[Zr(C3H2O4)(OH)2(H2O)4] (solvent: water), dodecahedral, singlet, ligand bound by 2 carboxyl O; ligand, in any protonation state: malonate by B3LYP-D4/C-PCM with 12 explicit outer waters => d_av(Zr–O_carboxyl) 2.205 Å, average Zr–O distance to the hydroxo ligands 2.091 Å, mean Zr–O(water) bond distance 2.338 Å, number of solute–outer water hydrogen bonds with the solute as donor 7, count of accepted hydrogen bonds from outer-sphere water 6